Calculated properties

| compound | space group | case | method | calculated band gap [eV] |
|---|---|---|---|---|
| Cs$_2$AlGaC$_4$O$_{12}$ | #2 | ε_[100] = -2%, uniaxial | RS-DDH | 7.91 |